Ba3ZrTi2Se9 [P4mm], +2.4% biaxial strain in the (100) plane; DFT (PBE); density of states N(E) averaged over approximately EF ± 0.4 eV: 0.234 states/eV per atom
NbWSe4 [C2/m, monoclinic], -1% biaxial strain in the (100) plane; r2SCAN meta-GGA (remark: doubtful); density of states N(E) averaged over approximately EF ± 0.4 eV: 0.430 states/eV per atom
Sn4Si4C5Ge3 [Pm, monoclinic]; optB86b-vdW; density of states N(E) averaged over approximately EF ± 0.4 eV: 0.143 states/eV per atom
IrPtCo2Cu2 [P3m1, trigonal], +1.5% uniaxial strain along [0001]; r2SCAN meta-GGA; density of states N(E) averaged over approximately EF ± 0.4 eV: 0.746 states/eV per atom; spin polarization around the Fermi energy: -51.47 %; largest atomic spin magnetic moment: 2.046 Bohr magnetons
Ta2W2GeSi7 [Imm2, orthorhombic]; r2SCAN+rVV10; density of states N(E) averaged over approximately EF ± 0.4 eV: 0.241 states/eV per atom
Co3NiSi8 [I4/mmm, tetragonal], -1% biaxial strain in the (001) plane; DFT (PBE); density of states N(E) averaged over approximately EF ± 0.4 eV: 0.266 states/eV per atom; E_strained − E_unstrained: 1.831 meV/atom; average in-plane stress (tensile positive): -2.088 GPa
Hf3V2Se8Te2 [P3m1, trigonal], +1.5% uniaxial strain along [1-100], other dimensions held; DFT-LDA; density of states N(E) averaged over approximately EF ± 0.4 eV: 0.497 states/eV per atom; spin polarization around the Fermi energy: 56.87 %; largest atomic spin magnetic moment: 1.430 Bohr magnetons
MoGeSi [Pnma, orthorhombic], +2.4% biaxial strain in the (001) plane; AM05; density of states N(E) averaged over approximately EF ± 0.4 eV: 0.121 states/eV per atom
VFeNi6 [Cmmm, orthorhombic]; DFT (PBEsol); density of states N(E) averaged over approximately EF ± 0.4 eV: 0.897 states/eV per atom; spin polarization around the Fermi energy: -30.13 %; largest atomic spin magnetic moment: 2.980 Bohr magnetons
Hf4S2Se3Te3 [P3m1, trigonal]; DFT-LDA; density of states N(E) averaged over approximately EF ± 0.4 eV: 0.211 states/eV per atom
NbRu4MoC6 [P-6m2, hexagonal], +4.5% uniaxial strain along [0001], other dimensions held; revTPSS; density of states N(E) averaged over approximately EF ± 0.4 eV: 0.560 states/eV per atom
C14 ZrOs2, at 1.5 GPa; DFT (PBE); density of states N(E) averaged over approximately EF ± 0.4 eV: 0.914 states/eV per atom
TaSn3Se8 [P2/m, monoclinic], +1% biaxial strain in the (010) plane; PBE+D3(BJ); density of states N(E) averaged over approximately EF ± 0.4 eV: 0.239 states/eV per atom; E_strained − E_unstrained: 1.245 meV/atom; average in-plane stress (tensile positive): 0.789 GPa
TaSiC2 [P3m1], +2% biaxial strain in the (0001) plane; r2SCAN meta-GGA; density of states N(E) averaged over approximately EF ± 0.4 eV: 0.261 states/eV per atom
Hf2ZrNbO8 [Pmm2, orthorhombic], +1.2% biaxial strain in the (010) plane; PBEsol+SOC (remark: doubtful); density of states N(E) averaged over approximately EF ± 0.4 eV: 0.250 states/eV per atom
PdSe2 [Pa-3], started as Pbca; DFT-LDA; density of states N(E) averaged over approximately EF ± 0.4 eV: 0.557 states/eV per atom
W3Mo2Si10 [Fmmm], +3% uniaxial strain along [100]; DFT (PBEsol); density of states N(E) averaged over approximately EF ± 0.4 eV: 0.123 states/eV per atom; E_strained − E_unstrained: 15.94 meV/atom; σ (uniaxial, tension positive): 12.56 GPa
KOs2S6 [Fd-3m, cubic], at 8 GPa; DFT (PBEsol); density of states N(E) averaged over approximately EF ± 0.4 eV: 0.775 states/eV per atom
ordered ReS1.25Se0.75 [P3m1, trigonal]; DFT (PBE); density of states N(E) averaged over approximately EF ± 0.4 eV: 0.749 states/eV per atom
RuCo3Si8 [Cmmm, orthorhombic], at 2.5 GPa; r2SCAN meta-GGA; density of states N(E) averaged over approximately EF ± 0.4 eV: 0.378 states/eV per atom
tin ditelluride (SnTe2) [Fd-3m, cubic], +3% biaxial strain in the (001) plane, other dimensions held; AM05; density of states N(E) averaged over approximately EF ± 0.4 eV: 0.632 states/eV per atom
CrAl2N3 [Pmmn, orthorhombic], on the lattice of TiAl2N3; DFT (PBE) (remark: doubtful); density of states N(E) averaged over approximately EF ± 0.4 eV: 0.153 states/eV per atom; spin polarization around the Fermi energy: 42.69 %
Sn5Ge7 [P3, trigonal]; DFT-LDA; density of states N(E) averaged over approximately EF ± 0.4 eV: 0.140 states/eV per atom
Pd2LiBi [Pm-3m, cubic]; DFT (PBEsol); density of states N(E) averaged over approximately EF ± 0.4 eV: 0.382 states/eV per atom
vanadium(IV) selenide (VSe2) [P-3m1, trigonal]; LDA (VWN); density of states N(E) averaged over approximately EF ± 0.4 eV: 0.672 states/eV per atom; largest atomic spin magnetic moment: 0.000 Bohr magnetons
CuNiSe2 [P3m1], +2% biaxial strain in the (0001) plane, other dimensions held; r2SCAN meta-GGA; density of states N(E) averaged over approximately EF ± 0.4 eV: 0.572 states/eV per atom; E_strained − E_unstrained: 8.440 meV/atom; average in-plane stress (tensile positive): 3.707 GPa
Ru3Co2NiAl6 [Cmmm, orthorhombic], on the lattice of Ru3NiPt2Al6; r2SCAN meta-GGA; density of states N(E) averaged over approximately EF ± 0.4 eV: 0.563 states/eV per atom
NaMg14Ta [P-6m2]; DFT (PBEsol); density of states N(E) averaged over approximately EF ± 0.4 eV: 0.525 states/eV per atom
GaAl2P3 [P-3m1, trigonal]; vdW-DF2; density of states N(E) averaged over approximately EF ± 0.4 eV: 0.456 states/eV per atom
LaOs4As12 [Im-3]; AM05; density of states N(E) averaged over approximately EF ± 0.4 eV: 0.304 states/eV per atom
Ti6CN5 [C2/m, monoclinic], +3% biaxial strain in the (001) plane; DFT (PBE); density of states N(E) averaged over approximately EF ± 0.4 eV: 0.418 states/eV per atom; E_strained − E_unstrained: 29.08 meV/atom; average in-plane stress (tensile positive): 15.34 GPa
NbV4MoC6 [P-6m2, hexagonal]; DFT (PBE); density of states N(E) averaged over approximately EF ± 0.4 eV: 0.729 states/eV per atom; spin polarization around the Fermi energy: -1.62 %; largest atomic spin magnetic moment: 0.465 Bohr magnetons